Computed values

| compound | symmetry | system | theory | result |
|---|---|---|---|---|
| Ta₂W₃Mo₄ | P3̄m1 | - | PET-OMat-S (machine-learned potential) | volume 16.4 Å³/atom |
| TiTa₂Se₄ | C2/m | - | BEEF-vdW | net moment 0.19 μB/atom |
| Zr₂VNiGe₂ | P4̄m2 | - | DFT-LDA | energy of formation -0.70 eV/atom |
| PdInSn₄ | P4/mmm | - | SCAN+rVV10 | density of states within about 0.2 eV of the Fermi level 0.390 states/eV per atom |
| Cd3PbS3Se | P4/mmm | - | r2SCAN meta-GGA | density of states within about 0.2 eV of the Fermi level 0.116 states/eV per atom |
| Au₃Ge | Pmmn | - | DFT (PBEsol) | volume 17.2 Å³/atom |
| Mg3HgS4 | P-43m | - | r2SCAN meta-GGA | hole mass (harmonic mean over directions) 0.584 m_e; shear modulus (Hill average) 19.54 GPa; Young's modulus (Hill average) 52.88 GPa; elastic constant C11 74.53 GPa; elastic constant C12 52.99 GPa |
| TiSnTaS₆ | P3m1 | +0.5% uniaxial strain along [11-20] | HSE06+D3(BJ) | calculated band gap 0.00 eV |